DFT results

| formula | case | functional | remark | result |
|---|---|---|---|---|
| the C11b MoSi2(110) / 11.3 N atoms per nm² / C11b MoSi2(110) junction | listed from the bottom up, close-packed rows parallel | r2SCAN | an idealized interface; a lower structure may exist | average net charge of the interlayer's nitrogen atoms from Bader partitioning -2.11 e; minimum N-Si internuclear distance 1.69 Å; minimum N-Mo internuclear distance 2.02 Å |
| Mo/TiN/Mo sandwich with bcc (110) leads and ~5 Å of melt-quenched TiN | lowest-energy of 3 small samples, layers listed bottom to top, close-packed rows parallel | r2SCAN | a learned potential made the glass; the film has reacted with the leads | average net charge of the interlayer's nitrogen atoms from Bader partitioning -1.71 e; average net charge of the interlayer's titanium atoms from Bader partitioning 1.49 e |